At the HSE level, a Mo-for-Al substitution (MoAl) in AlN (charge -1, spin 2, about C1 symmetry, nucleus: Al with 4 N at 1.82 to 1.91 Å, 3.21 Å from the atom with the most spin) (remark: the isotropic part lacks core polarization) shows an isotropic component of the aluminum-27 hyperfine interaction of 6.32 MHz and an axial part b of the aluminum-27 hyperfine interaction (A∥ = A_iso + 2b) of -0.46 MHz.
According to HSE, a C–Cl defect pair (CAl–ClO) in α-Al2O3 (R-3c, rhombohedral) (charge +1, spin 1/2, about C1 symmetry, nucleus: Al with 6 O at 1.85 to 2.17 Å, 2.8 Å from the atom with the most spin) (remark: the isotropic part lacks core polarization) has an isotropic component of the aluminum-27 hyperfine interaction of 11.7 MHz and an axial part b of the aluminum-27 hyperfine interaction (A∥ = A_iso + 2b) of 1.21 MHz.